Calculated properties

gas-phase silylation Ni(acac)2 + Si2H6 → Ni(SiH3)(acac) + SiH3OC(CH3)(CHC(CH3)(O)), acac: acetylacetonate / transition-state theory with Eckart tunneling on PBE0-D3(BJ)//ωB97X-D3(BJ) (remark: not checked against measurements; a ground state's spin is unsure) / log10 of the rate constant in cm³ molecule⁻¹ s⁻¹ (100 °C, high-pressure limit) -28.7 / log10 of the rate constant in cm³ molecule⁻¹ s⁻¹ (200 °C, high-pressure limit) -26.0 / log10 of the rate constant in cm³ molecule⁻¹ s⁻¹ (300 °C, high-pressure limit) -24.1 / log10 of the rate constant in cm³ molecule⁻¹ s⁻¹ (400 °C, high-pressure limit) -22.8
a 6-atom Rh cluster on Ta(110), lowest form found, unreacted with the surface / DFT (PBEsol) (remark: the same calculation in r2SCAN+rVV10 missed its lab check) / binding energy per atom against isolated adatoms (positive if bound) 0.00 eV / energy to detach one atom as an isolated adatom 0.02 eV / energy per atom relative to the bulk metal -0.74 eV / binding energy per atom against free atoms (positive if bound) 7.41 eV / energy to split into adsorbed clusters of 4 and 2 atoms 0.13 eV / energy to split into adsorbed clusters of 3 and 3 atoms 0.12 eV
amorphous oxide of Ga and Zn in the atomic ratio 5:1, O atom (bonded to 3 Ga; 3.31 Å from the defect) at an O vacancy (charge +2; the missing O was bonded to 2 Ga and 2 Zn; nearest metals Ga at 2.2 Å, Ga at 2.4 Å, Zn at 2.5 Å, Zn at 2.7 Å and Ga at 3.0 Å) / HSE06 on r²SCAN geometries (remark: such values missed their lab check; a learned potential made the glass; includes a lasting rearrangement of the glass) / quadrupole coupling C_Q of ¹⁷O 6.04 MHz
NMe3 adsorbed on Si(100)-(2×1), with one Cl on each dimer atom, coverage 0.85 × 10¹⁴ cm⁻², molecular state / HSE06-D3//r²SCAN+rVV10 (remark: not checked against measurements) / adsorption energy (negative if bound) -0.28 eV
2H-MoS₂, substitutional C on the S site (C_S), 2H polytype, experimental lattice constants, charge state 0 / r2SCAN meta-GGA (remark: such values missed their lab check, which had only other elements) / initial-state Mo 3d binding-energy shift from the perfect crystal (mean over 3 atoms 2.0 Å from the defect's centre) -0.18 eV / initial-state S 2p binding-energy shift from the perfect crystal (one atom 2.5 Å from the defect's centre) 0.07 eV / initial-state S 2p binding-energy shift from the perfect crystal (mean over 6 atoms 3.2 Å from the defect's centre) -0.03 eV / initial-state Mo 3d binding-energy shift from the perfect crystal (mean over 3 atoms 3.8 Å from the defect's centre) -0.05 eV / initial-state S 2p binding-energy shift from the perfect crystal (mean over 6 atoms 4.0 Å from the defect's centre) -0.06 eV
tetragonal-phase (P4mm) BaTiO₃(001) with RuO₂-terminated SrRuO₃(001) top and bottom contacts shorted together, film: 9 cation layers, termination: BaO, electrodes: SrRuO₃ (cubic perovskite) strained to the film, model: abrupt single-domain / r²SCAN+rVV10 (remark: not checked against measurements) / lower principal strain of the electrode to fit the film (positive if tensile) 1.2 % / higher principal strain of the electrode to fit the film (positive if tensile) 1.2 %
amorphous SiO₂ surface with an OH density of 4.1 nm⁻², inhibitor layer of butanethiol (bound by BuSH + OH* → C4H9S* + H2O), cell footprint 1.45 nm² / HSE06-D3(BJ)//r²SCAN+rVV10 (remark: r2SCAN+rVV10 missed its lab check on layers' densities and losses; one patch of a glass that a learned potential made; the slab has a lower form; this layer may not form) / reaction energy per added molecule (from 0 to 0.7 per nm²) 0.06 eV / reaction energy per added molecule (from 0.7 to 1.4 per nm²) 0.20 eV / reaction energy per added molecule (from 1.4 to 2.1 per nm²) 0.10 eV / reaction energy per added molecule (from 2.1 to 2.8 per nm²) 0.09 eV
h-BN (space group P6₃/mmc, #194), W in an interstitial position (Wᵢ) / DD-RSH-CAM (remark: a lower state may be missing; spin-orbit coupling matters here, and is left out; less sure for a partly filled d or f shell; this method missed its lab check) / transition level above valence band (0/-1) 6.61 eV / transition level below conduction band (0/-1) 0.12 eV
β-phase Ga₂O₃(010) surface after hydroxylation, with areal densities of 5.8 nm⁻² for terminal OH and 5.8 nm⁻² for bridging OH, reaction O-GaMe2* + O3 → O-GaMe(OOOMe)* (oxidant's insertion; following O-H* + GaMe3 → O-GaMe2* + CH4; the grafted Ga is bonded to one O and one OH of the surface), cell cross-section 1.37 nm² parallel to the surface / r²SCAN+rVV10 / zero-point correction to the reaction energy (from the separated reactants to the product) 0.16 eV
amorphous In-Ga-Zn-O (In:Ga:Zn = 1:4:1), O atom (neighbours Ga at 1.81 Å (which has 4 O), Zn at 1.92 Å (4 O), Zn at 1.98 Å (5 O); 2.43 Å from the defect) at interstitial H (charge 0; as H on metal; nearest metals Zn at 1.7 Å, Zn at 1.8 Å, Ga at 2.9 Å, Ga at 3.0 Å and In at 3.1 Å) / HSE06 on r²SCAN geometries (remark: a learned potential made the glass; the structure isn't a minimum in HSE06; this form is never the stable one in HSE06) / isotropic ¹⁷O hyperfine coupling -32.4 MHz / principal ¹⁷O hyperfine value (smallest in size) -11.7 MHz / principal ¹⁷O hyperfine value (middle in size) -11.9 MHz / principal ¹⁷O hyperfine value (largest in size) -73.7 MHz
3C-SiC (space group F-43m), Pt on Si's site, charge +2 / HSE06 (partly with r²SCAN force constants) + T-matrix (remark: not checked against measurements; the defect's scattering is probably a little low; a weak resonance can come from the cell's size; from a small supercell, whose images affect the defect strongly) / resonant phonon-scattering frequency 3.4 THz
β-Si₃N₄(0001) (NH₂: 6.0 nm⁻², NH: 6.0 nm⁻²), etch step (*N)2(*NH)GeF + HF(g) + H2O(g) → (*N)2GeF2···*NH2 + H2O(g) (HF adding across the Ge-N back bond (to *NH), with H2O as the proton's relay; Ge in place of the reacting Si atom), computational cell spanning 1.50 nm² in the surface plane / HSE06-D3(BJ)//r²SCAN+rVV10 with a ωB97M-V cluster correction (remark: r2SCAN+rVV10 missed its lab check on barriers) / activation barrier (from the adsorbed state) 1.29 eV / transition-state energy (relative to the separated reactants) 0.16 eV / reverse barrier (from the adsorbed products) 0.78 eV / overall barrier (largest rise from any state to a later one, desorption included) 1.29 eV
C (space group Fd-3m, #227), C primary knock-on atom (PKA), single 39.1 eV recoil along [-1 -0.52 -0.09] in a 184-atom cell at 0 K, 4-fold C coordination, launched 43° from the vector to a bonded neighbour, initial line of flight passing 0.8 Å from the C atom 2.4 Å ahead / r²SCAN molecular dynamics / potential energy over the perfect crystal's (at 24.57 fs) 33.36 eV / potential energy over the perfect crystal's (at 36.2 fs) 27.68 eV / potential energy over the perfect crystal's (at 54.22 fs) 26.69 eV / potential energy over the perfect crystal's (at 81.01 fs) 26.81 eV / potential energy over the perfect crystal's (at 122.18 fs) 24.77 eV / potential energy over the perfect crystal's (at 180.42 fs) 20.91 eV
CoSi₂ (space group Fm-3m, #225), freestanding 0.75 nm (110) film, 4-layer slab / PBEsol on rescaled r²SCAN geometries (remark: this method missed its lab check on elements' work functions) / work function 5.02 eV
Cu (space group Fm-3m), Zr migration by the vacancy mechanism, path: the lowest for long-range travel, on Cu's site, paired with a vacancy of Cu / DFT (PBEsol) (remark: this method missed its lab check) / migration volume (positive if pressure raises the barrier) 2.4 Å³ / slope of the migration barrier with tensile biaxial strain in the (111) plane (minimum over orientations) -46 meV/% / slope of the migration barrier with tensile biaxial strain in the (111) plane (maximum over orientations) -19 meV/% / slope of the migration barrier with tensile strain under uniaxial stress along [100] (minimum over orientations) -67 meV/% / slope of the migration barrier with tensile strain under uniaxial stress along [100] (maximum over orientations) 51 meV/%
gaseous MoOBr, name: bromooxomolybdenum / ωB97X-D3(BJ) / Mo-O distance 1.660 Å / Mo-Br distance 2.424 Å / Br-Mo-O angle 135 degrees